Sc₂Ir₃PdSi₄ [P-4m2, tetragonal] was studied in HSEsol, where its calculated band gap equals 0.00 eV. Sc3SnO2 [P63/mmc] (+2.25% shear strain between [0001] and [1-100]) was studied in r²SCAN+SOC, where its calculated band gap equals 0.00 eV.